DFT results

orthorhombic zinc selenite in Pnma by HSE06 => computed bandgap energy 5.2 eV
tetragonal Br2 Cl1 K1 in P4/mmm, gap: HSE06, wavelength: 589, thickness: 500 by r2SCAN+rVV10 with independent particles and HSE06's gap, at 589 nm => optical birefringence at λ = 589 nm (provided ħω is below the direct bandgap) 1.236
L12 YIn₃ by PBEsol => square-wire resistivity ρ (w = 8 nm, T = 300 K) 27.9 μΩ cm
tetragonal Cd2 Si2 Sr1 in I4/mmm by r²SCAN => mass density 5.43 g/cm3, energy relative to the most stable decomposition products 32 meV per atom, E_coh per atom 2.91 eV/atom, total density of states (TDOS) at EF 0.17 per eV per atom
rhombohedral N2 Sr1 Th1 in R3̄m by DD-r2SCANH with spin-orbit coupling => bandgap difference (lowest direct − fundamental, DD-r2SCANH) 0.00 eV
monoclinic Al4 Li9 in C2/m by r2SCAN+rVV10 => spin polarization of the current (negative for minority spin) 0.0 %, rms group velocity of electrons at the Fermi energy 6.95 10⁵ m/s, minimum plasma frequency over all directions 3.47 eV, ρ × λ 21.6 10⁻¹⁶ Ω m², ρλ along the best axis 16.3 10⁻¹⁶ Ω m², resistivity times electron mean free path along the axis where the product is largest 28.8 10⁻¹⁶ Ω m²
orthorhombic Ba1 H1 Sb1 in Imm2 by r2SCAN+rVV10 => mass density 4.87 g/cm3, energy relative to the most stable decomposition products 112 meV per atom, E_coh per atom 3.15 eV/atom, total density of states (TDOS) at EF 0.11 per eV per atom
monoclinic F2 Hg1 Tl1 in C2/m by rev-vdW-DF2 => formation energy -1.5 eV/atom
rhombohedral Cu3 Na1 S8 in R3̄ by r²SCAN => ratio of the second-largest to the largest principal plasma energy 1, ⟨ε2^inter⟩ (λ = 800–2500 nm) 16.4, volume-normalized absorption cross-section of a small spherical particle in water, averaged over λ = 700–1350 nm 24.9 μm² per μm³, volume-normalized absorption cross-section of a small spherical particle in water, averaged over λ = 400–700 nm 15.0 μm² per μm³
orthorhombic Ho1 O6 Ta1 Ti1 in Pna2₁ by r²SCAN => V/N 12 Å³ per atom
PtCdSb in F-43m by PBEsol => Allen–Dynes logarithmic average frequency 9.0 meV, intrinsic London penetration depth 39 nm, clean-limit coherence length 5728 nm, λ⟨ω²⟩ 55 meV²
Ca2Ir3P in R-3m by r²SCAN => formation energy -0.7 eV/atom
Pb2BrCl3 in P21/m by DD-r2SCANH with spin-orbit coupling => computed bandgap energy 4.5 eV
cubic Ag1 Al1 Cs2 I6 in Fm3̄m by r2SCAN+rVV10, averaged at 300 K => avg. mh* 1.22 m₀
orthorhombic cesium tetrafluoroberyllate in Pnma by r²SCAN (remark: without LO-TO splitting) => top zone-centre optical mode 841 1/cm
Bi3Te2S in P-3m1 by r2SCAN+rVV10 => plasmonic figure of merit −ε′/ε″ at 1550 nm 0.00, 1550 nm reflectivity 50 %, reflectance difference between polarizations at 1550 nm 4 points